Simulation summary

crystal; space group; system; theory; remark; result
L12-ordered Cu3Ag; -; -; SevenNet-0 (machine-learned potential); -; "shear modulus (Hill average) 36.71 GPa; Young's modulus (Hill average) 99.74 GPa; elastic constant C11 145.4 GPa; elastic constant C12 103.5 GPa; elastic constant C44 53.46 GPa; Poisson's ratio (Hill average) 0.358"
Zr3Nb5Si8; Pm; -; PET-MAD-S 1.6 (machine-learned potential); -; formation energy -0.78 eV/atom
La2YBiTe2; Imm2; +2.4% uniaxial strain along [001]; r²SCAN; -; volume 33.7 Å³/atom
MnAl2TiO6; R3; +0.5% biaxial strain in the (0001) plane; HSE06; not the ground state; volume 9.5 Å³/atom
ordered Ga0.8Al0.2Sb; Cm; ε_biax = +0.8% in the (11-20) plane; GGA-PBEsol; -; "energy relative to the unstrained cell 1.134 meV/atom; mean in-plane stress, positive in tension 0.858 GPa"
AgAuAl2S4; P2221; on the lattice of AgAuGa2S4; GGA-PBEsol; doubtful; hole mass (harmonic mean over directions) 0.733 m_e
MgAg2SiSSe3; Cm; -; WC; -; mean electron effective mass 0.14 m_e
ordered K0.5Na0.5TaO3; Amm2; ε_biax = +3% in the (001) plane; HSE06@PBE; -; calculated band gap 3.82 eV